- NiCu2Al (#160), (11-20) surface, 6.5 Å thick layer: HSE06 hybrid DFT (remark: doubtful: it includes the strain energy of another functional's geometry) surface energy 1.50 J/m2
- Cu5Zn2Al (I4/mmm), (100) surface, 9.3 Å film: r2SCAN meta-GGA surface energy 1.57 J/m2
- Sc2MoGa5 (#107), (100) surface, 6.1 Å thick layer: PET-OMAD-S (machine-learned potential) surface energy 1.40 J/m2
- V (Im-3m), (111) surface, 16.2 Å film: r²SCAN+D3(BJ) surface energy 3.60 J/m2; vs experimental value: V (bcc, Im-3m): mean surface energy = 2.5 J/m²
- YZrGe (#129), (100) surface, 16.5 Å thick layer: HSE06 hybrid DFT (remark: doubtful: it includes the strain energy of another functional's geometry) surface energy 1.61 J/m2
- CoSn4 (#142), (001) surface, 5.8 Å thick layer: r2SCAN meta-GGA surface energy 0.59 J/m2
- CaHOF (#31), (010) surface, 11.1 Å thick layer: rVV10 (remark: doubtful: it includes the strain energy of another functional's geometry) surface energy 0.61 J/m2
- SrPdZnGe2 (#119), (100) surface, 8.5 Å thick layer: r²SCAN+SOC surface energy 1.02 J/m2
- La6CO5 (C2/m), (010) surface, 5.5 Å film: WC (remark: doubtful: it includes the strain energy of another functional's geometry) surface energy 1.45 J/m2
- SrAgBiSe3 (#11), (010) surface, 8.4 Å thick layer: r2SCAN meta-GGA surface energy 0.47 J/m2
- CaIrFeGe2 (#119), (100) surface, 8.1 Å thick layer: DFT (PBEsol) surface energy 1.57 J/m2
- HfTaMn2 (#123), (110) surface, 8.7 Å thick layer: DFT-LDA (remark: doubtful: it includes the strain energy of another functional's geometry) surface energy 3.13 J/m2
- Mg2AgInSe4 (#8), (010) surface, 10.6 Å thick layer: PET-OMAD-S (machine-learned potential) surface energy 0.37 J/m2
- CsRbAu2 (Amm2), (110) surface, 12.1 Å film: r2SCAN meta-GGA surface energy 0.19 J/m2
- CoNbGe2 (#129), (100) surface, 12.9 Å thick layer: MACE-MPA-0 (machine-learned potential) surface energy 1.84 J/m2
- Ga2AlSb3 (P63mc), (10-10) surface, 11.2 Å film: HISS+SOC (remark: doubtful: it includes the strain energy of another functional's geometry) surface energy 0.55 J/m2